Calculated properties

Task: estimate the PBEsol result for In2AlGaN4 (P3m1, no. 156) (-0.8% [11-20] uniaxial strain).
Answer: mean transverse strain 0.216 %

Task: estimate the PBEsol result for SnSi4C5 (P3m1, no. 156) (-1% [0001] uniaxial strain).
Answer: mean transverse strain 0.123 %

Q: What does PBE give for Mn6SnGeC2 (P4/mmm) (+1% uniaxial strain along [001])?
A: The mean transverse strain is -0.191 %.

Q: What does PBE give for HfCo6Ge6 (P6/mmm, no. 191) (-0.8% [1-100] uniaxial strain)?
A: The mean transverse strain is 0.177 %.

Task: estimate the PBE result for WVN2 (P63/mmc, no. 194) (+2.4% [11-20] uniaxial strain).
Answer: mean transverse strain -0.445 %

Task: estimate the PBE result for anatase titanium dioxide (I41/amd, no. 141) (-0.75% [001] uniaxial strain).
Answer: mean transverse strain 0.223 %

Task: estimate the PBEsol result for MgHg2Te3 (I-4m2) (-2.4% uniaxial strain along [110]).
Answer: mean transverse strain 1.004 %

Task: estimate the PBEsol result for MgCdZn8O10 (P3m1, no. 156) (-1% [1-100] uniaxial strain).
Answer: mean transverse strain 0.362 %

Q: What does PBE give for Ba4AlFeNb2O12 (Amm2, no. 38) (+3% [010] uniaxial strain)?
A: The mean transverse strain is -0.951 %.

Task: estimate the PBEsol result for HgZnS2 (P3m1, no. 156) (-3% [11-20] uniaxial strain).
Answer: mean transverse strain 0.958 %

Q: What does PBE give for hcp lutetium (-2.25% [0001] uniaxial strain)?
A: The mean transverse strain is 0.404 %.

Q: What does PBE give for Pb2SSe (R-3m, no. 166) (-1% [1-100] uniaxial strain)?
A: The mean transverse strain is 0.310 %.